Calculated properties

a wurtzite Al0.67Sc0.33N(0001) capacitor with short-circuited Al(111) electrodes (8 cation planes thick, ordered alloy with zigzag chains of the rarer cation, fcc Al strained to fit the film, abrupt single-domain model, with 1/3 N added for each outermost cation at its top interface, polarized away from the top interface, at the interface that the polarization points toward) was studied in r²SCAN+rVV10 (remark: not checked against measurements; an electrode reconstructed), where its number of film-to-electrode Al–Al contacts, normalised by interface area equals 3.6 per nm², its minimum Al–Al contact distance across the film/electrode interface equals 2.75 Å, its average length of contacts between film Al and electrode Al atoms equals 2.75 Å, its areal number density of film Sc to electrode Al contacts equals 10.9 per nm², its minimum d(Sc–Al) across the interface (film Sc, electrode Al) equals 3.06 Å and its average Sc(film)–Al(electrode) bond length equals 3.13 Å.